Calculated properties

monoclinic Rb<sub>3</sub>PaPu<sub>2</sub>Se<sub>6</sub> (#12) was studied in r²SCAN+rVV10, where its average net Bader charge per Rb atom equals 0.79 e, its average net Bader charge per Pa atom equals 2.08 e, its average net Bader charge per Pu atom equals 1.63 e and its average net Bader charge per Se atom equals -1.28 e. Within r²SCAN+rVV10, a film of Pb(100) [Fm-3m] on Mg<sub>3</sub>BN<sub>3</sub>(10-12) [P6<sub>3</sub>/mmc] (remark: this method failed a lab check: work of separation) is found to have a W<sub>sep</sub> of 0.90 J m-2. AuAlSn (P4/nmm) was studied in r²SCAN, where its electric field gradient (EFG) V<sub>zz</sub> at gold nuclei equals 3.69 ×10²¹ V/m², its EFG asymmetry (Au) equals 0.00, its magnitude of e²qQ/h at the Au site equals 48.8 MHz and its frequency of the uppermost Au NQR line equals 24.4 MHz. Within r²SCAN with spin–orbit coupling, tetragonal Ni<sub>2</sub>CoSi (#123) is found to have an orbital moment per Ni atom (M ∥ c) of 0.016 μ_B. orthorhombic Ca<sub>3</sub>IrCu (#59) was studied in r²SCAN, where its electric field gradient (EFG) V<sub>zz</sub> at iridium nuclei equals 11.9 ×10²¹ V/m², its EFG asymmetry (Ir) equals 0.44, its magnitude of e²qQ/h at the Ir site equals 234 MHz and its frequency of the uppermost Ir NQR line equals 121 MHz. rhombohedral Ba<sub>2</sub>CuAu<sub>6</sub>Ga (#166) was studied in r²SCAN, where its electric field gradient (EFG) V<sub>zz</sub> at gold nuclei equals -28.0 ×10²¹ V/m², its EFG asymmetry (Au) equals 0.30, its magnitude of e²qQ/h at the Au site equals 371 MHz and its frequency of the uppermost Au NQR line equals 188 MHz. orthorhombic Zr<sub>2</sub>Mn<sub>2</sub>Sn (#65) was studied in r²SCAN with spin–orbit coupling, where its orbital moment per Mn atom (M ∥ c) equals 0.007 μ_B and its Mn orbital moment for magnetization along [1 0.42 0] equals 0.002 μ_B. Within r²SCAN with spin–orbit coupling, orthorhombic YFeAl (#74) is found to have an Y orbital moment for magnetization along [0 1 −0.45] of -0.006 μ_B, a Fe orbital moment for magnetization along [0 1 −0.45] of 0.061 μ_B, an Al orbital moment for magnetization along [0 1 −0.45] of -0.004 μ_B, an Y orbital moment for magnetization along [0 0.86 1] of -0.001 μ_B, a Fe orbital moment for magnetization along [0 0.86 1] of 0.056 μ_B and an Al orbital moment for magnetization along [0 0.86 1] of 0.000 μ_B.